antiperovskite Ca3SnO, +0.75% biaxial strain in the (001) plane by DFT (PBE) (remark: without LO-TO splitting) => highest phonon wavenumber at q = 0 (without LO–TO splitting) 287 1/cm
InBPAs (P3m1, No. 156) by WC => electronic DOS in a window of about ±0.4 eV centered on the Fermi energy 0.386 states/eV per atom
iron cobalt fluoride (FeCoF4) (Cmmm, No. 65), -2.4% uniaxial strain along [010] by DFT (PBE) => magnetic moment 0.21 μB per atom
hafnium vanadium oxide (HfVO4) (P-4m2, No. 115) by DFT (PBE) => cell volume per atom 10.4 Å^3/atom
TiSi3O8 (Cmmm, No. 65) by r²SCAN+D3(BJ)-ATM => calculated E_gap 2.23 eV
baddeleyite-type TiO2 by LAK => calculated minimum direct band gap 2.840 eV [observed: TiO2 (anatase, I41/amd): smallest direct gap = 3.5 eV]
titanium tin sulfide (TiSnS4) (I-4m2, No. 119), at 4.5 GPa by DFT (PBE) => cell volume per atom 22.6 Å^3/atom
titanium cobalt nickel silicide (TiCoNiSi6) (P3m1, No. 156), at 7.5 GPa by DFT (PBE) => relative change in volume ΔV/V0 -4.614 %